First-principles data

Within MACE-MPA-0 (machine-learned potential), Re$_3$Fe$_3$Ni$_2$ (No. 38) is found to have a bulk modulus of 225 GPa. Within hybrid DFT (HSE06), Co$_5$MnO$_{12}$ (No. 12) is found to have a largest spin moment on one atom of 2.689 μB. Within optB88-vdW, CoCu2 (P-3m1) (at 4 GPa) is found to have a net magnetic moment of 0.5 μB per atom. Within PBE+D4, MgZnO$_2$ (No. 160) is found to have a volume of 12 Å³ per atom. Pb$_3$CdS$_4$ (No. 166) was studied in PET-OMat-S (machine-learned potential), where its volume equals 25 Å³ per atom. Within DFT (PBE), a 2D slab of ZnCl$_2$ is found to have a lattice constant a of 3.597 Å, a mean distance to the nearest neighbour of 2.489 Å, a height between the outermost atoms of 2.743 Å, a shortest distance from Zn to its first shell of neighbours of 2.489 Å and a longest distance from Zn to its first shell of neighbours of 2.489 Å. chalcopyrite LiInSe2 (I-42d) was studied in DFT (PBEsol), where its formation energy equals -0.8 eV per atom. TiSe$_2$ (No. 137) (under 8 GPa pressure) was studied in DFT (PBEsol) (remark: without LO-TO splitting), where its highest zone-center phonon frequency equals 271 cm⁻¹. CdInAlO$_4$ (No. 160) was studied in DFT (PBEsol), where its hole mass (harmonic mean over directions) equals 2.585 m_e. Within GLLB-SC, CdMg$_2$ZnS$_3$Se (No. 8) (+2.4% equibiaxial strain in (001)) is found to have a hole mass (harmonic mean over directions) of 0.611 m_e. ReSTe (Pm) was studied in rev-vdW-DF2, where its formation energy equals -0.2 eV per atom. antifluorite Be$_2$Si (-1% equibiaxial strain in (001)) was studied in DFT (PBEsol), where its density equals 2.127 g/cm³, its mean distance to the nearest neighbour equals 2.270 Å, its shortest distance from Si to its first shell of neighbours equals 2.270 Å, its longest distance from Si to its first shell of neighbours equals 2.270 Å and its strain normal to the (001) plane equals 1.136 %. HfWO$_5$ (No. 6) was studied in PET-OMAD-S (machine-learned potential), where its lowest optical phonon at the zone centre (negative if imaginary) equals -76.60 cm⁻¹. Within DFT (PBEsol), Mo$_6$PtAl (No. 115) is found to have a lattice constant a of 4.938 Å, a lattice constant c of 9.907 Å, a density of 10.97 g/cm³ and a mean distance to the nearest neighbour of 2.527 Å. SnCdSeTe (R3m) was studied in rev-vdW-DF2, where its formation energy equals -0.4 eV per atom. hexagonal-diamond Ge (No. 194) (+3% axial strain along [11$\bar{2}$0] at fixed cross-section) was studied in PET-OMAD-S (machine-learned potential), where its energy relative to the unstrained cell equals 6.489 meV/atom and its uniaxial stress, positive in tension equals 3.042 GPa.